* AuCu3-type Tl3Y(111) surface (Pm-3m), t_film = 10.8 Å: HSE06 workfunction 3.8 eV
* AuTa5(100) surface (Cmmm), t_film = 6.9 Å: MS-B86bl workfunction 4.1 eV
* CaCu2Zn2(100) surface (I4/mmm), t_film = 6.2 Å: HSE06 workfunction 3.6 eV
* CuPt2Ti(110) surface (P4/mmm), t_film = 6.8 Å: r2SCAN workfunction 4.9 eV
* perovskite CaCrO3(001) surface, t_film = 7.8 Å: r2SCAN+rVV10 (remark: not the ground state) workfunction 5.2 eV
* AlCaSiZn2(100) surface (I-4m2), t_film = 10.0 Å: rev-vdW-DF2 workfunction 4.0 eV
* Al2CoY(001) surface (Cmcm), t_film = 10.5 Å: HSE06 (remark: doubtful) workfunction 4.0 eV
* IrPTe(010) surface (Pmn21), t_film = 9.8 Å: WC workfunction 4.7 eV
* GaS8Ti4(001) surface (F-43m), t_film = 14.8 Å: LDA workfunction 5.1 eV
* Ag2InSr2, (101) slab, approximately 9 Å thick, indexed in the unit cell of the ordered structure: r2SCAN workfunction 2.6 eV
* Co4IrRh2(100) surface (C2/m), t_film = 12.7 Å: PBEsol workfunction 4.7 eV
* InRh4Se8(001) surface (F-43m), t_film = 10.5 Å: HSE06 workfunction 5.7 eV
* HfZrS2Te2, Bi substituting for Te (next to 2 Hf and 1 Zr) in a sheet, 8.33% Bi: optB88-vdW workfunction 5.2 eV
* InNiPdY(110) surface (F-43m), t_film = 9.3 Å: PBEsol workfunction 3.5 eV
* Sn2S3, Sb substituting for S (2-fold site) in a sheet, 1 in 18: rev-vdW-DF2 (remark: doubtful) workfunction 5.0 eV
* CoCuInSc(110) surface (F-43m), t_film = 8.8 Å: PBEsol workfunction 4.0 eV
* Ti2Cr (I4/mmm), (101) surface, 14.5 Å film: r2SCAN+rVV10 workfunction 3.6 eV
* GeNi3Ta2(10-10) surface (P63/mmc), t_film = 8.4 Å: r2SCAN workfunction 4.5 eV
* W2RuNi (I4/mmm), (100) surface, 7.6 Å film: r2SCAN workfunction 4.6 eV
* AuMn4N2Ni(11-20) surface (P-6m2), t_film = 4.2 Å: HSEsol (remark: doubtful) workfunction 4.0 eV
* FeCr2Se4 (C2/m), (110) surface, 17.0 Å film: HSE06 (remark: doubtful: the run may have ended in a false, metastable or unconverged electronic or spin state) workfunction 5.3 eV
* Ag5Zr3, (110) slab, ≈7 Å thick, Ag → Zn substitution at the outermost Ag sites: HSE06 workfunction 3.9 eV
* AgIn3Pt2Y3(10-10) surface (P-62m), t_film = 13.3 Å: TM workfunction 3.5 eV
* CoNiZnGe (F-43m), (110) surface, 4.0 Å film: PBEsol workfunction 4.7 eV